First-principles data

formula & space group & case & theory & remark & result \\
\hline
Al2Ta5TiC4 & P-3m1 & Ta-site Zr (site 2 of 3), 1 of 20 replaced & r2SCAN-L & - & density of states within about 0.4 eV of the Fermi level 0.277 states/eV per atom \\
Al4ScY3 & P4/mmm & (110) facet, 7.4-Å-thick slab & r2SCAN+D3(BJ)-ATM & - & work function 3.7 eV \\
PdP3 & Im-3 & P-site S, 1 of 24 replaced & r²SCAN & - & substitution energy 0.5 eV \\
ScNaAs2O7 & C2 & As-site Sn, 16.7% Sn doping & HSE06 & - & calculated widest gap near the Fermi level 3.106 eV; calculated gap between filled and empty levels 2.193 eV; net spin moment of the cell 1 μB; largest spin moment on one atom 0.834 μB \\
InGaNb2O8 & P2 & - & HSE06 & - & calculated band gap 4.7 eV \\
InZn2PN4 & Pmn21 & In-site Hg, 1 of 4 replaced & HSE06 & - & calculated widest gap near the Fermi level 1.690 eV; calculated gap between filled and empty levels 0.656 eV; net spin moment of the cell 1 μB; largest spin moment on one atom 0.483 μB \\
Ga3Co2 & P-3m1 & - & r²SCAN & - & density of states within about 0.4 eV of the Fermi level 0.743 states/eV per atom \\
PbCd3Se2Te2 & Amm2 & (010) surface, 15.1 Å film & MS-PBEl & - & electron affinity 3.6 eV \\
Pd3BaGe & Imma & neutral Pd monovacancy (site 2 of 2), 30-atom supercell, referenced to the pure elements & r2SCAN+SOC & doubtful: it includes the strain energy of another functional's geometry & formation energy 1.1 eV \\
AlPd6Hf & P4/mmm & Pd-site Ni (next to 4 Hf and 8 Pd), 1 of 24 replaced & r²SCAN & - & density of states within about 0.4 eV of the Fermi level 0.442 states/eV per atom \\
SrAl2Te4 & Cccm & Ge substituting for Al, 1 in 8 & r²SCAN & - & calculated widest gap near the Fermi level 0.772 eV; calculated gap between filled and empty levels 0.000 eV \\
Pd3Pt12Ru & P4/mmm & Pt-site Ni (site 4 of 5), 1 of 24 replaced & r²SCAN & doubtful & density of states within about 0.4 eV of the Fermi level 1.376 states/eV per atom; net spin moment of the cell 5.308 μB; largest spin moment on one atom 1.062 μB \\
NbHfS2Te2 & P2/m & - & r2SCAN+D3(BJ) & - & lattice constant a 6.307 Å; lattice constant b 3.585 Å; lattice constant c 6.556 Å; density 6.651 g/cm³; mean distance to the nearest neighbour 2.606 Å; β of the conventional cell 95.85 ° \\
Zn2Pd3O8 & C2/m & (100) facet, 9.4-Å-thick slab & r2SCAN+rVV10 & - & electron affinity 5.5 eV \\
AgTaHf2 & Ama2 & - & PBEsol & - & volume 19 Å³ per atom \\
Ba2AsH & P4/nmm & - & HSE06 & - & volume 29 Å³ per atom \\
AlGa5N6 & Pmm2 & neutral interstitial O atom, 48-atom supercell, referenced to the pure elements & OFR2 & doubtful: it includes the strain energy of another functional's geometry & formation energy 1.7 eV \\
Sn3NiIr2Sc3 & P31m & - & AM05 & - & density of states within about 0.4 eV of the Fermi level 0.369 states/eV per atom \\
Nb3Mo13 & Pm-3m & - & MACE-MPA-0 (machine-learned potential) & - & longitudinal speed of sound in a polycrystal 6.707 km/s; transverse speed of sound in a polycrystal 3.279 km/s; elastic Debye temperature 434.0 K \\
LiF2H & R-3m & neutral H vacancy, 32-atom cell & HSE06 & - & calculated widest gap near the Fermi level 6.516 eV; calculated gap between filled and empty levels 4.065 eV; net spin moment of the cell 1 μB; largest spin moment on one atom 0.459 μB \\
Ga4Ir2Sr3 & C2/m & (010) facet, 6.7-Å-thick slab & HSE06 & - & calculated band gap 0.0 eV \\
wurtzite GaAs & - & Ga-site Ta, 1 of 24 replaced & r2SCAN+D3(BJ)-ATM & - & substitution energy 2.4 eV \\
AgSrO2 & C2/m & Ag-site Au (10-fold site), 1 of 6 replaced & SCAN & - & calculated widest gap near the Fermi level 0.851 eV; calculated gap between filled and empty levels 0.851 eV \\
Li4MgCdCo2N4 & Pm & - & SOGGA & not the ground state & calculated band gap 0.0 eV \\